Simulation summary

Formula; Space group; System; Functional; Remark; Formation enthalpy [eV]
CuP₂ (copper phosphide); No. 14; point defect Hᵢ (q = 0), 24-atom supercell, Cu-rich conditions; LDA; -; 1.04
HfZrVS₆ (hafnium zirconium vanadium sulfide); No. 146; point defect Hfᵢ (q = 0), 36-site supercell, all Δμ = 0 relative to the elemental phases; rVV10; -; -3.87
InGa2P3; P2; neutral Ga vacancy (site 3 of 3), 24-atom cell, from the pure elements; r²SCAN+D3(BJ); -; 4.67
TiPd₅Sb (titanium palladium antimonide); No. 123; point defect Pd_Sb (q = 0), 28-site supercell, all Δμ = 0 relative to the elemental phases; r²SCAN; -; 0.47
TaWMo₂N₄ (tantalum tungsten molybdenum nitride); No. 5; point defect W_Mo (q = 0) (site 1 of 2), 24-site supercell, all Δμ = 0 relative to the elemental phases; GGA-PBEsol; -; 0.44
FeCoAl intermetallic; No. 156; point defect Fe_Co (q = 0) (14-fold site), 36-site supercell, all Δμ = 0 relative to the elemental phases; LDA; doubtful: it includes the strain energy of another functional's geometry; 0.38
Ba₃RuFe₂O₉ (barium ruthenium iron oxide); No. 164; point defect Va_O (q = 0) (next to 1 Fe and 1 Ru), 30-site supercell, all Δμ = 0 relative to the elemental phases; r²SCAN; -; 2.68
Nb2Mn3Rh; P63/mmc; neutral Mn vacancy, 36-atom cell, from the pure elements; r²SCAN+rVV10; -; 2.27
Mo3 Re1 S4 Se4; No. 44; point defect Reᵢ (q = 0), 24-site supercell, all Δμ = 0 relative to the elemental phases; rVV10; doubtful: the cells may differ in a second way, such as a distortion that only some of them made, so their differences needn't come from the stated change; 3.68
ScIn2N3; Immm; neutral In vacancy, 30-atom cell, from the pure elements; r²SCAN; -; 4.90
V₅Ru₆Si (vanadium ruthenium silicide); No. 65; point defect Va_V (q = 0) (next to 8 Ru), 36-site supercell, all Δμ = 0 relative to the elemental phases; MACE-MPA-0 (machine-learned potential); -; 1.30
ordered Mg₀.₇₅Zn₀.₂₅La; No. 123; point defect Va_La (q = 0) (14-fold site), 32-site supercell, all Δμ = 0 relative to the elemental phases; GGA-PBEsol; -; 1.74
Ca₂SnBiO₆ (calcium tin bismuth oxide); No. 146; point defect Bi_Ca (q = 0) (site 1 of 2), 30-site supercell, all Δμ = 0 relative to the elemental phases; GGA-PBEsol; -; 3.46
RuIr₃Co₃ intermetallic; No. 176; point defect Va_Ru (q = 0), 28-site supercell, all Δμ = 0 relative to the elemental phases; PET-OMat-S (machine-learned potential); -; 1.69
Ba1 P1 Sb2; No. 12; point defect Va_Ba (q = 0), 32-site supercell, all Δμ = 0 relative to the elemental phases; HSE; doubtful: it includes the strain energy of another functional's geometry; 4.42
Sr₃Au₉Ag₂ intermetallic; No. 12; point defect Bᵢ (q = 0), 28-site supercell, all Δμ = 0 relative to the elemental phases; MACE-MPA-0 (machine-learned potential); doubtful; 1.51